Calculated properties

With G0W0@ωB97X-D3(BJ)//ωB97X-D3(BJ), we obtain for gaseous Fe(CO)4(SMe2) (name: tetracarbonyl(dimethyl sulfide)iron) (remark: not checked against measurements) a negative of the energy of occupied level 13 relative to vacuum, counted from the highest, degenerate levels grouped of 16.1 eV, a negative of the energy of occupied level 14 relative to vacuum, counted from the highest, degenerate levels grouped of 16.3 eV, a negative of the energy of occupied level 15 relative to vacuum, counted from the highest, degenerate levels grouped of 16.6 eV, a negative of the energy of occupied level 16 relative to vacuum, counted from the highest, degenerate levels grouped of 18.4 eV, a negative of the energy of occupied level 17 relative to vacuum, counted from the highest, degenerate levels grouped of 19.1 eV and a negative of the energy of occupied level 18 relative to vacuum, counted from the highest, degenerate levels grouped of 20.7 eV.
With G0W0@ωB97X-D3(BJ)//ωB97X-D3(BJ), we obtain for gaseous MoH(CO)5 (name: pentacarbonylhydridomolybdenum) (remark: not checked against measurements) a negative of the energy of occupied level 13 relative to vacuum, counted from the highest, degenerate levels grouped of 19.1 eV, a negative of the energy of occupied level 14 relative to vacuum, counted from the highest, degenerate levels grouped of 19.5 eV and a negative of the energy of occupied level 15 relative to vacuum, counted from the highest, degenerate levels grouped of 35.1 eV.